Calculated properties

* rock salt ZnO with Na on 4.17% of the cation sites and Sc on 4.17% of the cation sites, stress-free, one quasi-random Zn44Na2Sc2O48 cell: r²SCAN+rVV10 (remark: this method missed its lab check) energy relative to the wurtzite phase 92.9 meV per formula unit
* GaN in the NaCl (B1) structure with 18.8% germanium on the metal sites and compensating metal vacancies on 6.25% of them, zero pressure, one Ga36Ge9N48 SQS: r²SCAN+rVV10 (remark: this method missed its lab check) energy relative to the wurtzite phase 679.2 meV per formula unit
* layered hexagonal (held flat) GaN with Zn on 8.33% of the cation sites and Nb on 4.17% of the cation sites, stress-free, one quasi-random Ga42Zn4Nb2N48 cell: GGA-PBEsol (remark: not checked against measurements) energy relative to the wurtzite phase 391.7 meV per formula unit
* zinc blende Ga0.75Sc0.25N with Al on 25% of the cation sites, stress-free, one quasi-random Ga24Sc12Al12N48 cell: GGA-PBEsol (remark: not checked against measurements) energy relative to the wurtzite phase 53.9 meV per formula unit
* layered hexagonal GaN doped with 4.17 cat% Gd, held flat, zero pressure, one Ga46Gd2N48 SQS: r²SCAN+rVV10 (remark: not checked against measurements) energy relative to the wurtzite phase 458.9 meV per formula unit
* ytterbium-doped zinc blende AlN, 4.17 at.% on the cation sublattice, zero pressure, one Al46Yb2N48 SQS: HSE06 on r²SCAN+rVV10 geometries (remark: not checked against measurements) energy relative to the wurtzite phase 59.4 meV per formula unit
* gadolinium-doped zinc blende Al0.75Sc0.25N, 16.7 at.% on the cation sublattice, zero pressure, one Al28Sc12Gd8N48 SQS: r²SCAN+rVV10 (remark: not checked against measurements) energy relative to the wurtzite phase 115.8 meV per formula unit
* halite-structured AlN with a cation-site Be occupancy of 6.25% and compensating nitrogen vacancies making up 2.08% of the N sublattice, zero pressure, one Al45Be3N47 SQS: r²SCAN (remark: the same calculation in r2SCAN+rVV10 missed its lab check) energy relative to the wurtzite phase 320.3 meV per formula unit
* yttrium-doped zinc blende AlN, 33.3 at.% on the cation sublattice, zero pressure, one Al32Y16N48 SQS: r²SCAN (remark: not checked against measurements) energy relative to the wurtzite phase 98.7 meV per formula unit
* zinc blende GaN co-doped with 12.5% Li and 12.5% Nb on the cation sites, zero pressure, one Ga36Li6Nb6N48 SQS: r²SCAN+rVV10 (remark: not checked against measurements) energy relative to the wurtzite phase -46.5 meV per formula unit
* AlN held in the flat h-BN-type structure with 25% cation substitution by indium arranged as complete [0001] columns, Al36In12N48 periodic cell, no epitaxial constraint, relaxed lattice: GGA-PBEsol (remark: not checked against measurements) energy relative to the wurtzite phase 325.9 meV per formula unit
* B1-phase AlN with Mg occupying 25% and Si occupying 25% of cation sites, zero pressure, one Al24Mg12Si12N48 SQS: LDA (remark: the same calculation in r2SCAN+rVV10 missed its lab check) energy relative to the wurtzite phase 218.7 meV per formula unit
* layered hexagonal (held flat) Al0.67Sc0.33N with Be on 2.08% of the cation sites and O on 2.08% of the anion sites, stress-free, one quasi-random Al31Sc16BeN47O cell: r²SCAN (remark: not checked against measurements) energy relative to the wurtzite phase 92.6 meV per formula unit
* zincblende GaN with 6.25% Si and 2.08% charge-compensating vacancies on the cation sublattice, zero pressure, one Ga44Si3N48 SQS: LDA (remark: not checked against measurements) energy relative to the wurtzite phase 17.0 meV per formula unit
* layered hexagonal Ga0.75Sc0.25N doped with 8.33 cat% Y, held flat, zero pressure, one Ga32Sc12Y4N48 SQS: r²SCAN+rVV10 (remark: not checked against measurements) energy relative to the wurtzite phase 219.5 meV per formula unit
* sphalerite-type Al0.67Sc0.33N with 4.17% Ti occupancy of the cation sites and 4.17% C occupancy of the anion sites, zero pressure, one Al30Sc16Ti2C2N46 SQS: HSE06 on r²SCAN+rVV10 geometries (remark: not checked against measurements) energy relative to the wurtzite phase 120.8 meV per formula unit